First-principles data

- rhombohedral perovskite AlLaO3, sheared by +1.5% between the [1-100] and [11-20] axes: PBEsol E_strained − E_unstrained 0.555 meV/atom, shear stress component 1.396 GPa
- Al2Ga5P3Sb4 (R3m), +3% equibiaxial strain in (0001): r²SCAN E_strained − E_unstrained 19.01 meV/atom, average of the two in-plane principal stresses (tension taken as positive) 3.829 GPa
- hcp Ir (P63/mmc), +3.6% biaxial strain in the (11-20) plane: GFN1-xTB (tight binding) (remark: doubtful) E_strained − E_unstrained 5.086 meV/atom, average of the two in-plane principal stresses (tension taken as positive) 5.860 GPa
- clausthalite (PbSe), sheared by +3% between the [110] and [001] axes: LDA E_strained − E_unstrained 1.015 meV/atom, shear stress component 0.461 GPa
- NiScAs (F-43m), -1.5% equibiaxial strain in (001): AM05 E_strained − E_unstrained 5.781 meV/atom, average of the two in-plane principal stresses (tension taken as positive) -3.932 GPa
- InAl3As2Sb2 (R3m), +1.5% biaxial strain in the (0001) plane: PBEsol E_strained − E_unstrained 4.518 meV/atom, average of the two in-plane principal stresses (tension taken as positive) 1.732 GPa
- ZnFr2F5 (P4/mmm), under uniaxial strain of +2% in the [110] direction, other dimensions fixed: PBEsol E_strained − E_unstrained 0.741 meV/atom, σ (uniaxial, tension positive) 0.522 GPa
- Au2ScYGe2 (P3m1), +0.8% equibiaxial strain in (0001): PET-OMat-S (machine-learned potential) E_strained − E_unstrained 1.639 meV/atom, average of the two in-plane principal stresses (tension taken as positive) 1.612 GPa